{"compound": "LuIn(100) slab", "space_group": "P4/mmm", "method": "PBE", "surface energy [J/m2]": 1.13}
{"compound": "H|Ge1Si1|CN at −0.5% strain with 6×10¹² holes per cm²", "method": "Our DFT code (LDA, rigid bands)", "Stark shift of the gap [meV]": 3}
{"compound": "isolated In atom in bulk Rh subjected to +0.6 GPa at 360 °C", "method": "VASP (PBE)", "remark": "positive pressure is hydrostatic tension", "solute-vacancy binding energy [eV]": 0.249, "exchange barrier [eV]": 0.663, "solute's relaxation volume [Å³]": 5.78, "log10 of the solute's D in cm²/s": -25.53}
{"compound": "Ge: germanium with 2 N and 1 Si added, in charge state +2, structure 9b9d8d", "method": "Our DFT code (PBEsol)", "energy from the start [eV]": -3.61}
{"compound": "RbI3", "space_group": "Pnma", "system": "hydrogen interstitial (H_i)", "method": "the study of a defect (r2SCAN+rVV10, against HSE06's band edges)", "defect's formation energy in mid-gap, under the growth that favours it [eV]": 1.46}
{"compound": "HfO2: monoclinic HfO2 with 1 Ag, 1 F and 1 H added, in charge state +2, structure ac52bb", "method": "Our DFT code (PBEsol)", "energy from the start [eV]": -0.81}
{"compound": "Tl2AlTeI3", "space_group": "P21/c", "method": "HSE06", "calculated band gap [eV]": 2.55}
{"compound": "Na2SrO2", "space_group": "P-3m1", "method": "r²SCAN", "volume [Å³/atom]": 15.0}
{"compound": "ThAuAs(001) slab", "space_group": "Pnma", "method": "r2SCAN+rVV10", "work function [eV]": 4.16}
{"compound": "Ag2HfBr6", "space_group": "R-3", "method": "HSE06", "calculated band gap [eV]": 3.39}
{"compound": "Si(tert-butyl)2(OMe)2 at a process temperature of 280 °C", "method": "B3LYP-D3(BJ) saddle energies with OrbMol vibrations in transition-state theory and a hole-coating simulation", "log10 of the exposure that coats the hole, in Pa·s": 12.4, "log10 of the slower surface's coated share": -4.13}
{"compound": "LiBaIr", "space_group": "P63/mmc", "system": "(0001) surface", "method": "PBE", "remark": "perhaps lowered by a distortion", "surface energy [J/m2]": 0.59}
{"compound": "SiO2: α-quartz with 2 C and 1 N added, and 2 O removed, in charge state +1, structure 0e5d00", "method": "Our DFT code (PBEsol)", "energy from the start [eV]": -1.07}
{"compound": "beryllium-doped BP with a dopant concentration of 10^18 cm⁻³, annealed at 700 °C after growth at 1100 °C, an anion share of 0.5 and a hydrogen partial pressure of 10^−1 bar", "method": "Our DFT code (r2SCAN)", "log10 of the holes per cm³": 17.82, "acceptor level [eV]": 0.0727, "log10 of the solubility per cm³": 19.13, "supersaturation [eV]": -0.437}
{"compound": "Si: the Si(001) surface with 1 B, 4 P and 1 H added, structure 0b4e5b", "method": "Our DFT code (PBEsol)", "energy from the start [eV]": 0.76}
{"compound": "RbCu4S3", "space_group": "P4/mmm", "method": "r²SCAN", "density [g/cm³]": 5.04, "energy above competing phases [meV/atom]": 10, "cohesive energy [eV/atom]": 3.67, "states at Fermi level [per eV per atom]": 0.47, "observed": "density = 4.975 g/cm³ (tetragonal, X-ray density)"}